Calculated properties

According to DFT (r2SCAN), Ge$_2$In$_2$STe$_4$ (space group No. 8) (at a pressure of 2 GPa) has a longest distance from S to its first shell of neighbours of 3.034 Å and a change in volume of -7.990 %.
According to rev-vdW-DF2, CrPtS$_4$ (space group No. 10) (uniaxial strain ∥ [001]: +1.5%) has a longest distance from S to its first shell of neighbours of 2.417 Å and a mean transverse strain of -0.484 %.
According to PBE+D3(BJ), SnMoS$_4$ (space group No. 8) ((100)-plane biaxial strain: -4.5%) has a longest distance from S to its first shell of neighbours of 2.595 Å and a strain normal to the (100) plane of 4.877 %.
At the DFT (r2SCAN) level, Sn$_4$SSe$_2$Te (space group No. 47) shows a longest distance from S to its first shell of neighbours of 3.047 Å.
At the DFT (PBEsol) level, AlTaS$_4$ (space group No. 65) (uniaxial strain ∥ [100]: +2%) shows a longest distance from S to its first shell of neighbours of 2.532 Å and a mean transverse strain of -0.272 %.
According to PBE+D3(BJ), W$_2$MoS$_3$Se$_3$ (space group No. 8) ((001)-plane biaxial strain: -0.75%) has a longest distance from S to its first shell of neighbours of 2.413 Å and a strain normal to the (001) plane of 0.442 %.
According to r2SCAN+D3(BJ), TaMo2ReS8 (space group P2/m) (pressure: 3 GPa) has a longest distance from S to its first shell of neighbours of 2.433 Å and a change in volume of -5.219 %.
At the DFT (r2SCAN) level, In2TeS (space group Fmmm) shows a longest distance from S to its first shell of neighbours of 2.504 Å.